First-principles data

Q: What does r2SCAN give for diffusion of the pair of substitutional S and a vacancy on Ni sites along the coincidence interface of NiAl(110) with Si-terminated 3C-SiC(111) (matched at 10:14 surface cells, rotated by 10.9°, SiC strained by 1.4% and -0.6%) (remark: this method missed its lab check; an idealized interface)?
A: The E$_{seg}$ relative to the same defect in bulk NiAl (negative = bound) is -2.70 eV.